{"formula": "α-cristobalite SiO2(101) with 4.9 single silanols per nm²", "case": "I atom (bonded to Ga; accepting an H bond from O; one of 3 alike) of intact adsorbed GaI3, coverage 0.61 per nm²", "xc": "r2SCAN ΔSCF on r2SCAN+rVV10 geometries", "remark": "not checked against measurements", "I 3d5/2 XPS chemical shift referenced to the I atom bonded to Ga in the free GaI3 molecule [eV]": -0.90, "initial-state contribution to the I 3d5/2 core-level shift relative to I bonded to Ga in gas-phase GaI3 [eV]": -0.35, "screening contribution to the I 3d5/2 binding energy shift with respect to I bound to Ga in gaseous GaI3 [eV]": -0.55}
{"formula": "Ir(111), with a quarter layer of O in fcc hollows (2×2)", "case": "I atom (in I3Ti; bonded to Ti) of reacted TiI4 (split into I3Ti (on Ir and O) and I (on Ir)), coverage 0.98 per nm²", "xc": "r2SCAN ΔSCF on r2SCAN+rVV10 geometries", "remark": "not checked against measurements; other products may be lower", "core-level I 3d5/2 binding-energy shift (relative to I bonded to Ti in gaseous titanium tetraiodide, after adding the adsorbate-free surface's work function) [eV]": -2.03, "initial-state part of the I 3d5/2 shift (relative to I bonded to Ti in gaseous titanium tetraiodide, after adding the adsorbate-free surface's work function) [eV]": -0.38, "final-state (screening) part of the I 3d5/2 shift (relative to I bonded to Ti in gaseous titanium tetraiodide, after adding the adsorbate-free surface's work function) [eV]": -1.65}
{"formula": "hydroxylated hexagonal La2O3(0001), with 10.0 OH per nm²", "case": "I atom (in H2ISi; bonded to Si) of reacted SiH2I2 (split into H2ISi (on O) and I (on La)), coverage 0.83 per nm²", "xc": "PBEsol ΔSCF on r2SCAN+rVV10 geometries", "remark": "not checked against measurements; one of several forms of this termination; the surface is metastable, as it has a lower form; other products may be lower; a little less sure, as it converged slowly", "I 3d5/2 XPS chemical shift referenced to the I atom bonded to Si in the free SiH2I2 molecule [eV]": -2.78}
{"formula": "bare wurtzite ZnO(10-10)", "case": "I atom (bonded to 2 Zn of the surface) of reacted SiH2I2 (split into H2ISi (on O and Zn) and I (on Zn)), coverage 0.75 per nm²", "xc": "PBEsol ΔSCF on r2SCAN+rVV10 geometries", "remark": "not checked against measurements; other products may be lower", "I 3d5/2 XPS chemical shift referenced to the I atom bonded to Si in the free SiH2I2 molecule [eV]": -1.66}
{"formula": "adsorbate-free Cu(111)", "case": "I atom (bonded to H, and to Cu of the surface) of intact adsorbed HI, surface coverage 1.14 nm⁻²", "xc": "r2SCAN ΔSCF on r2SCAN+rVV10 geometries", "remark": "not checked against measurements; at best metastable, as a reacted form is lower", "ΔBE(I 3d5/2) vs. I bonded to H in HI(g) (adsorbate-free surface work function Φ added) [eV]": -1.88, "I 3d5/2 BE shift, initial-state part (adsorbate-free surface WF added, reference: I bonded to H in gas-phase HI) [eV]": 1.50, "I 3d5/2 BE shift due to final-state effects, referenced to I bound to H in HI vapor (WF of the adsorbate-free surface added to the BE) [eV]": -3.38}
{"formula": "Si0.5Ge0.5(100), with OH on each dimer's Si and H on its Ge, on alternate sides of the row", "case": "I atom (in H2ISi; bonded to Si; accepting an H bond from O) of reacted SiH2I2 (split into H2ISi (on Ge) and I (on Si)), coverage 0.82 per nm²", "xc": "r2SCAN ΔSCF on r2SCAN+rVV10 geometries", "remark": "not checked against measurements; one random arrangement of the alloy; other products may be lower", "I 3d5/2 XPS chemical shift referenced to the I atom bonded to Si in the free SiH2I2 molecule [eV]": -1.91, "initial-state contribution to the I 3d5/2 core-level shift relative to I bonded to Si in gas-phase SiH2I2 [eV]": -0.30, "screening contribution to the I 3d5/2 binding energy shift with respect to I bound to Si in gaseous SiH2I2 [eV]": -1.61}
{"formula": "bare TiN(100)", "case": "I atom (bonded to Ti of the surface) of reacted HI (split into I (on Ti) and H (on Ti)), coverage 0.86 per nm²", "xc": "PBEsol ΔSCF on r2SCAN+rVV10 geometries", "remark": "not checked against measurements; other products may be lower", "ΔBE(I 3d5/2) vs. I bonded to H in HI(g) (adsorbate-free surface work function Φ added) [eV]": -5.68}